With one-shot HSE06 on r2SCAN+rVV10 orbitals and geometries, we obtain for an unsupported 5-cation-layer Hf0.5Zr0.5O2 (111) slab cleaved from the centrosymmetric orthorhombic Pbcn phase (uncapped, strained -1.5% along both in-plane axes, Hf and Zr each occupying every other cation plane, face indexed on a 4.9 × 5.7 × 5.2 Å lattice) (remark: this method missed its lab check; it may have no barrier to the lower form; only metastable; the k-mesh can miss a band edge) an ionisation energy I from bulk Ev at the surface with positive bound charge of 8.40 eV and an ionization energy from the bulk VBM at the negative polar surface of 8.28 eV.
Calculations on the SiH2Cl2* → SiHCl2* + H* step on Si-terminated CoSi2(111) at a 1,4-diisopropyl-1,4-diazabutadiene (iPr-dad) precoverage of 0.7 nm⁻² (1.49 nm² cell, iPr-dad: 1,4-diisopropyl-1,4-diazabutadiene) with harmonic transition-state theory on RPBE//rev-vdW-DF2 (remark: the saddle is mainly another motion than the bond's breaking; the reactant is unbound in this method, so this means little) yield a log₁₀ of the forward rate constant kf (s⁻¹) at 200 °C of 7.4, a log₁₀ of the forward rate constant kf (s⁻¹) at 300 °C of 8.2 and a log₁₀ of the forward rate constant kf (s⁻¹) at 400 °C of 8.7.
Calculations on randomly placed V atoms on Rh sites in rhodium metal [Fm-3m] (concentration of 12.0 per 100 host sites, no thermal vibrations, isotropic average) with LDA + Kubo-Greenwood on PBEsol geometries yield a ρ0 of 28.8 micro-ohm cm and a specific residual resistivity of the defects ρ0/c of 2.4 μΩ cm per % of sites.
With GGA-PBEsol, we obtain for the band of the Ir-C stretch of CH2 bonded to C and Ir (one mode per cell) at the reacting site before the step ZnEt* → Zn* + Et* (earlier: ZnEt2 dissociates at its bond to Et) on bare Ir(111) (1.0 nm² cell) (remark: not checked against measurements) an integrated IR absorption intensity per cell, polarised along the surface normal of 0.1 km/mol.
With optB88-vdW//rev-vdW-DF2, we obtain for (CH3)3CNH2* → (CH3)3CNH* + H* on Mo(110) already carrying 3.6 × 10¹⁴ N(CH3)2/cm² (1.12 nm² surface supercell) (remark: the same calculation in rev-vdW-DF2 missed its lab check on clean surfaces' barriers; the layer rearranges into a higher form than its reference, and a lower one may exist) a forward barrier Ea,fwd, referenced to the adsorbed reactant of 0.90 eV, a TS energy vs. gas-phase reactant of 0.56 eV and a ΔΔE_TS (covered − clean, each vs. gas phase) of 1.21 eV.
Calculations on the gas-phase reaction between B(CH3)3 and atomic Br yielding B(CH2)(CH3)2 and HBr by abstraction with ωB97X-D3(BJ) yield a Δ‡S at 298 K and 1 bar (doublet PES, referenced to separated reactants) of -108.8 J/(mol K) and a ΔZPVE from the separated reactants to the doublet TS of -15.4 kJ/mol.
Calculations on a C dangling bond (backed by three Si) with added OH near the interface of Al2O3 on 4H-SiC(0001) (1.0 Å into the 4H-SiC from its (000-1) carbon-face interface with Al2O3 (interface 2)) with TASK (remark: one site in one model; a metastable level in HSE06; a lower structure may be missing; includes a wider rearrangement of the stack; involves a charge that breaks a bond of the interface's own; the carrier is trapped on other atoms nearby; its depth differs with its charge; the same calculation in HSE06 missed its lab check) yield a (0/-2) charge transition level above the VBM of 4H-SiC of 0.46 eV.
Calculations on the reaction ZrCp2Cl2* → ZrCpCl2* + (Cp)* on Si-terminated ZrSi2(021) (axes c < a < b) with harmonic transition-state theory on RPBE//rev-vdW-DF2 (remark: the barrier may be far too high, as the path may not begin at the reactant's lowest pose; the saddle is mainly another motion than the bond's breaking) yield a log10(k_rev/s⁻¹) at 300 °C, per site at unit coverages of -1.9 and a log10 of the reaction probability per gas-surface collision at 300 °C of -20.3.
Calculations on the band of the C-H stretch of CH2 bonded to C and N (the lower in wavenumber of 2 such; 3 modes per cell) at the reacting site after the step O-H* + Hf(NEt2)4 → O-Hf(NEt2)3* + HNEt2 on SiO2(101) (α-cristobalite, 4.9 single silanols/nm²) (1.6 nm² supercell) with rev-vdW-DF2 (remark: the product may have lower forms) yield an average length of the bonds undergoing the stretching vibration of 1.113 Å.
With DD-PBE0 on HSE06 geometries, we obtain for Sb on Ga's site in beta-Ga2O3 [C2/m] (charge +1, spin 1/2, on the Ga site with 6 O at a mean 2.00 Å, about Cs symmetry, nucleus: O with 3 Ga at 1.89 to 2.15 Å and 1 Sb at 2.09 Å, 2.09 Å from the atom with the most spin) (remark: this charge is never the stable one) an isotropic ¹⁷O hyperfine constant A_iso of -84.1 MHz, an axial component of the ¹⁷O hyperfine tensor, (A∥ − A_iso)/2 of -13.4 MHz and a ∫(ρ↑ − ρ↓) dV over the atom's Voronoi cell of 0.082 electrons.
With r2SCAN + one-dimensional multiphonon theory with HSE06 coupling, we obtain for Nb replacing In in indium phosphide (total spin moment of 0 μB in the +2 charge state and 1 μB in the +1 charge state) (remark: other routes probably dominate; such values missed their lab check badly, and real capture can be far faster) a direct nonradiative multiphonon hole capture cross section at T = 300 K, initial charge state +1 of 6.7e-20 cm².
With r²SCAN, we obtain for S on the Si site at the tetragonal MoSi2(110)/Si-terminated 3C-SiC(111) coincidence interface (one solute per 0.71 nm² of interface, lattice-matched at 4:9 surface cells with a 0.1° twist, mismatch strain of -2% and -2.3% taken up by SiC) (remark: not checked against measurements; an idealized interface, with no sites tried inside the SiC; includes a transfer of charge that parted faces wouldn't have) an E_seg at the SiC fracture surface vs. a bulk MoSi2 substitutional site (negative = bound) of -3.20 eV.
Calculations on an O atom (bonded to 4 In; 3.26 Å from the defect) at interstitial H (charge -1; as a hydroxyl; nearest metals In at 2.5 Å, In at 2.7 Å, In at 2.9 Å, In at 2.9 Å and In at 3.1 Å) in In2O3 (amorphous) with r²SCAN (remark: not checked against measurements; a learned potential made the glass; the structure isn't a minimum in HSE06; it may ionize in a larger cell; metals trap two of the electrons, and in HSE06 such forms are almost never as stable as charge +1; without the cell's charged background, about 0.2 eV higher per unit of positive charge; with the core hole its sign may differ) yield an O 1s BE shift (initial state only) vs. mean O BE of the defect-free film of -0.01 eV and an initial-state O 1s core-level binding energy shift relative to the same atom in the defect-free structure of -0.07 eV.
With r2SCAN+rVV10 on rescaled rev-vdW-DF2 geometries, we obtain for Pd_Co in CoSi(100) (Co/Si-terminated, site depth 4.3 Å) (remark: the same calculation in rev-vdW-DF2 missed its lab check on pure metals; the slab may have a lower magnetic state; the clean slab may be magnetic) a Pd-for-Co substitutional energy E_subst (reference states: pure solid Pd, pure ferromagnetic solid Co) of 0.70 eV.
Calculations on yttrium and phosphorus co-doped tetragonal-phase HfO2 (P42/nmc), at 6.25% and 6.25% of cation sites, respectively (cell and ions relaxed to zero stress, single Hf28Y2P2O64 SQS cell) with r2SCAN+rVV10 (remark: not checked against measurements; the tetragonal cell is distorted, and is tetragonal only on average) yield a calculated bandgap energy (counting any defect levels) of 4.99 eV.
Calculations on the reaction 12/5 Ti5Si3(s) + Ti(CH3)Cl3(g) → 9/5 Ti5Si4(s) + 3/2 TiCl2(s) + 3/2 TiH2(s) + TiC(s) with RPBE//rev-vdW-DF2 (remark: this method missed its lab check, putting depositions too far uphill) yield a reaction energy without zero-point or thermal corrections of -0.80 eV, a ΔrG at 200 °C, pi = 1 bar for every gas of 0.52 eV, a ΔrG at 300 °C, pi = 1 bar for every gas of 0.82 eV and a ΔrG at 400 °C, pi = 1 bar for every gas of 1.12 eV.